formula; space group; case; functional; result; experiment
magnesium telluride; P4/nmm, no. 129; -; r2SCAN+rVV10; calculated VBM–CBM gap 2.3 eV; MgTe (phase not stated): band gap 3.49 eV
CaAu2O2; I41/amd; (100) surface; r2SCAN+rVV10; ionization potential 4.7 eV; -
Cs20BiAs3S16F8; Cm; -; HSEsol; E_form -1.5 eV atom⁻¹; -
bismuth oxytelluride; I4/mmm, no. 139; -; r2SCAN+D4; "shear elastic modulus 38 GPa; elastic modulus 99 GPa"; -
MgInAsTe; P-3m1, no. 164; -; r2SCAN+rVV10; volume per atom 27 Å^3/atom; -
CoPd; Cmcm; (130) surface; RPBE; electron work function 4.6 eV; -
CuMnSe2; R3m, no. 160; -; r2SCAN; E_form -0.6 eV atom⁻¹; -
lead monoxide; R-3, no. 148; (0001) surface; r2SCAN; ionization potential 4.9 eV; -
Fe3Ni9Zn2P7; P-6, no. 174; -; r2SCAN; E_form -0.4 eV atom⁻¹; -
TlBO3; R-3c, no. 167; (10-14) surface, on: cation; r2SCAN; "adsorption energy E_ads of H2O on a surface metal or metalloid cation -0.97 eV; adsorption energy E_ads of NH3 on a surface metal or metalloid cation -1.17 eV; H2O adsorption energy minus NH3 adsorption energy on a metal/metalloid cation 0.20 eV"; -
Ba3PON3; P213, no. 198; -; r2SCAN; volume per atom 18 Å^3/atom; -
CaHf2Be3; R-3m, no. 166; -; r2SCAN; "volumetric mass density 6.31 g/cm³; energy relative to the most stable decomposition products 127 meV atom⁻¹; cohesion energy 4.39 eV atom⁻¹; electronic DOS g(EF) 0.60 per eV per atom"; -